DFT results

As$_2$Ga$_3$Sb (I$\bar{4}$m2); LDA (remark: without LO-TO splitting); highest zone-center phonon 257 cm-1